Computed values

r²SCAN gives the point defect O_N in Al2NP in Pmc2_1, no. 26 (1 in 16) a theoretical largest Eg near the Fermi energy of 0.936 eV and a theoretical gap between the highest occupied and lowest unoccupied levels of 0.000 eV.

MS0 gives Ta5Nb3C8 in R-3m, no. 166 a density of states N(E) averaged over approximately EF ± 0.4 eV of 0.324 states/eV per atom.